DFT results

Compound	Symmetry	Functional	Result
tetragonal Hg4SSe2Te	I-42m, No. 121	PET-OMat-S (machine-learned potential)	elastic constant C44 21.04 GPa; highest zone-centre vibration of the computed cell 212.7 cm⁻¹; Poisson's ratio (Hill average) 0.350; longitudinal speed of sound in a polycrystal 2.795 km/s; transverse speed of sound in a polycrystal 1.343 km/s; elastic Debye temperature 142.8 K
trigonal BaLaZn2Ge2	P-3m1, No. 164	SevenNet-l3i5 (machine-learned potential)	elastic constant C44 19.67 GPa; Poisson's ratio (Hill average) 0.291; longitudinal speed of sound in a polycrystal 3.679 km/s; transverse speed of sound in a polycrystal 1.998 km/s; elastic Debye temperature 224.9 K
tetragonal Cs2NiBr5	I4mm, No. 107	DFT-PBEsol	elastic constant C44 7.32 GPa; largest spin moment on one atom 0.644 μB; Poisson's ratio (Hill average) 0.287; longitudinal speed of sound in a polycrystal 2.082 km/s; transverse speed of sound in a polycrystal 1.139 km/s; elastic Debye temperature 115.0 K
MoIrNiZn	I-4m2	SevenNet-l3i5 (machine-learned potential)	elastic constant C44 89.06 GPa; Poisson's ratio (Hill average) 0.372